Simulation summary

r2SCAN meta-GGA predicts that an O atom (bonded to 2 Ga and 1 Zn; 2.97 Å from the defect) at interstitial H (charge -1; as H on metal; nearest metals Zn at 1.7 Å, Zn at 1.8 Å, Ga at 3.0 Å, Ga at 3.0 Å and Zn at 3.2 Å) in amorphous-phase InGaZnO₄ (remark: such values missed their lab check; a learned potential made the glass; usually not the lowest form at this charge) has a C_Q(¹⁷O) of 6.24 MHz and a quadrupolar asymmetry parameter ηQ of 0.02.